compound & space group & functional & remark & result \\
\hline
In6Se3S2 & R-3m & DFT-LDA & - & average DOS within approximately ±0.4 eV of the Fermi level 0.223 states/eV per atom \\
Y4In3GaO12 & P-1 & OFR2 & doubtful: it includes the strain energy of another functional's geometry & ΔE_f -2.71 eV per atom \\